DFT results

crystal, system, functional, remark, total ionisation cross section σ_ion for 70 eV electrons [Å²], total ionisation cross section σ_ion for 100 eV electrons [Å²], total ionisation cross section σ_ion for 200 eV electrons [Å²], total ionisation cross section σ_ion for 500 eV electrons [Å²], total ionisation cross section σ_ion for 1000 eV electrons [Å²]
gaseous SiH2(OH), name: dihydrido(hydroxo)silicon, binary-encounter-Bethe (BEB) theory on Hartree-Fock orbitals with an ωB97M-V threshold, not checked against measurements, 5.69, 5.50, 4.33, 2.53, 1.53
gaseous GaMe2(OH), name: hydroxodimethylgallium, binary-encounter-Bethe (BEB) theory on Hartree-Fock orbitals with an ωB97M-V threshold, not checked against measurements, 10.4, 10.3, 8.50, 5.26, 3.29
gaseous TiOCl, name: chlorooxotitanium, binary-encounter-Bethe (BEB) theory on Hartree-Fock orbitals with an ωB97M-V threshold, not checked against measurements; its ionization threshold is unsure; Hartree-Fock's electronic state may differ from DFT's, 8.21, 8.12, 6.64, 4.01, 2.46
gaseous GaH2Et, name: ethyldihydridogallium, binary-encounter-Bethe (BEB) theory on Hartree-Fock orbitals with an ωB97M-V threshold, not checked against measurements, 9.51, 9.21, 7.34, 4.44, 2.77
gaseous WOCl2, name: dichlorooxotungsten, binary-encounter-Bethe (BEB) theory on Hartree-Fock orbitals with an ωB97M-V threshold, not checked against measurements; Hartree-Fock's electronic state may differ from DFT's; a ground state's spin is unsure, 11.1, 10.9, 8.82, 5.25, 3.20
gaseous TeCl(OEt), name: chloro(ethoxo)tellurium, binary-encounter-Bethe (BEB) theory on Hartree-Fock orbitals with an ωB97M-V threshold, not checked against measurements, 14.3, 13.8, 10.8, 6.28, 3.79
gaseous FeI(CO)4, name: tetracarbonyliodoiron, binary-encounter-Bethe (BEB) theory on Hartree-Fock orbitals with an ωB97M-V threshold, not checked against measurements; Hartree-Fock's electronic state may differ from DFT's, 16.9, 17.0, 14.4, 8.99, 5.61
gaseous WCl2(OH), name: dichloro(hydroxo)tungsten, binary-encounter-Bethe (BEB) theory on Hartree-Fock orbitals with an ωB97M-V threshold, not checked against measurements; Hartree-Fock's electronic state may differ from DFT's, 12.3, 12.0, 9.62, 5.69, 3.46
gaseous SiI4, name: silicon tetraiodide, binary-encounter-Bethe (BEB) theory on Hartree-Fock orbitals with an ωB97M-V threshold, not checked against measurements, 22.9, 20.8, 15.0, 8.15, 4.79
gaseous ZnH(SiMe3), name: hydrido(trimethylsilyl)zinc, binary-encounter-Bethe (BEB) theory on Hartree-Fock orbitals with an ωB97M-V threshold, not checked against measurements, 15.7, 15.1, 11.9, 7.10, 4.38
gaseous As(NH2)3, name: triaminoarsine, binary-encounter-Bethe (BEB) theory on Hartree-Fock orbitals with an ωB97M-V threshold, not checked against measurements, 11.2, 10.9, 8.68, 5.10, 3.09
gaseous PI2, name: phosphorus diiodide, binary-encounter-Bethe (BEB) theory on Hartree-Fock orbitals with an ωB97M-V threshold, not checked against measurements, 13.7, 12.4, 8.95, 4.87, 2.86
gaseous SeBr, name: selenium monobromide, binary-encounter-Bethe (BEB) theory on Hartree-Fock orbitals with an ωB97M-V threshold, not checked against measurements, 8.01, 7.41, 5.47, 3.03, 1.79
gaseous GaCl(PH3), name: chloro(phosphine)gallium, binary-encounter-Bethe (BEB) theory on Hartree-Fock orbitals with an ωB97M-V threshold, not checked against measurements, 11.4, 10.7, 8.23, 4.82, 2.96
gaseous MoO2(NEtMe), name: (ethylmethylamido)dioxomolybdenum, binary-encounter-Bethe (BEB) theory on Hartree-Fock orbitals with an ωB97M-V threshold, not checked against measurements; Hartree-Fock's electronic state may differ from DFT's, 15.8, 15.8, 13.2, 8.01, 4.93
gaseous TeH(SH), name: hydrido(sulfanyl)tellurium, binary-encounter-Bethe (BEB) theory on Hartree-Fock orbitals with an ωB97M-V threshold, not checked against measurements, 9.54, 8.72, 6.33, 3.47, 2.04
gaseous Al(CF3), name: (trifluoromethyl)aluminium, binary-encounter-Bethe (BEB) theory on Hartree-Fock orbitals with an ωB97M-V threshold, not checked against measurements, 7.12, 7.26, 6.25, 3.97, 2.49
gaseous Al(OSiH3), name: (siloxo)aluminium, binary-encounter-Bethe (BEB) theory on Hartree-Fock orbitals with an ωB97M-V threshold, not checked against measurements, 8.46, 7.98, 6.08, 3.47, 2.08
gaseous BiF2, name: bismuth difluoride, binary-encounter-Bethe (BEB) theory on Hartree-Fock orbitals with an ωB97M-V threshold, not checked against measurements, 5.55, 5.63, 4.80, 3.01, 1.88
gaseous HfCp(OMe)3, name: (cyclopentadienyl)trimethoxohafnium, binary-encounter-Bethe (BEB) theory on Hartree-Fock orbitals with an ωB97M-V threshold, not checked against measurements; Hartree-Fock's electronic state may differ from DFT's, 26.8, 26.6, 21.7, 13.0, 7.97
gaseous CFClBrI, name: bromochlorofluoroiodomethane, binary-encounter-Bethe (BEB) theory on Hartree-Fock orbitals with an ωB97M-V threshold, not checked against measurements, 13.8, 13.2, 10.3, 5.96, 3.59
gaseous CuH(acac), name: (acetylacetonato)hydridocopper, binary-encounter-Bethe (BEB) theory on Hartree-Fock orbitals with an ωB97M-V threshold, not checked against measurements; Hartree-Fock's electronic state may differ from DFT's, 15.7, 15.9, 13.5, 8.52, 5.35
gaseous IrI, name: iridium monoiodide, binary-encounter-Bethe (BEB) theory on Hartree-Fock orbitals with an ωB97M-V threshold, not checked against measurements; Hartree-Fock's electronic state may differ from DFT's, 11.6, 10.9, 8.32, 4.77, 2.86
gaseous Ni(CO)2(PF3), name: dicarbonyl(trifluorophosphine)nickel, binary-encounter-Bethe (BEB) theory on Hartree-Fock orbitals with an ωB97M-V threshold, not checked against measurements; its ionization threshold is unsure; Hartree-Fock's electronic state may differ from DFT's, 11.9, 12.9, 12.0, 8.17, 5.28
gaseous THF, name: tetrahydrofuran, binary-encounter-Bethe (BEB) theory on Hartree-Fock orbitals with an ωB97M-V threshold, not checked against measurements, 11.3, 11.2, 9.14, 5.46, 3.33
gaseous Te(tBu)F, name: (tert-butyl)fluorotellurium, binary-encounter-Bethe (BEB) theory on Hartree-Fock orbitals with an ωB97M-V threshold, not checked against measurements, 15.8, 15.3, 12.2, 7.14, 4.33
gaseous Sn(OtBu)2, name: bis(tert-butoxo)tin, binary-encounter-Bethe (BEB) theory on Hartree-Fock orbitals with an ωB97M-V threshold, not checked against measurements, 27.4, 26.9, 21.5, 12.7, 7.70
gaseous MoO2(NMe2)2, name: bis(dimethylamido)dioxomolybdenum, binary-encounter-Bethe (BEB) theory on Hartree-Fock orbitals with an ωB97M-V threshold, not checked against measurements; Hartree-Fock's electronic state may differ from DFT's, 20.7, 20.8, 17.1, 10.4, 6.37
gaseous GeH(CF3), name: hydrido(trifluoromethyl)germanium, binary-encounter-Bethe (BEB) theory on Hartree-Fock orbitals with an ωB97M-V threshold, not checked against measurements, 7.49, 7.67, 6.62, 4.20, 2.63
gaseous HfCp2Br2, name: dibromobis(cyclopentadienyl)hafnium, binary-encounter-Bethe (BEB) theory on Hartree-Fock orbitals with an ωB97M-V threshold, not checked against measurements; Hartree-Fock's electronic state may differ from DFT's, 32.5, 31.2, 24.3, 14.1, 8.51
gaseous GeHI3, name: triiodogermane, binary-encounter-Bethe (BEB) theory on Hartree-Fock orbitals with an ωB97M-V threshold, not checked against measurements, 18.4, 16.7, 12.1, 6.56, 3.86
gaseous GaMe2(dmp), name: (3-dimethylaminopropyl)dimethylgallium, binary-encounter-Bethe (BEB) theory on Hartree-Fock orbitals with an ωB97M-V threshold, not checked against measurements, 24.1, 23.6, 18.9, 11.3, 6.91